We ran r2SCAN on CoNi2 intermetallic in Immm and found that its calculated E_g is 0.0 eV. We ran r2SCAN on a (0001)-oriented surface of Ti2V2Mn3Co intermetallic in R-3m and found that its vacuum work function is 3.9 eV.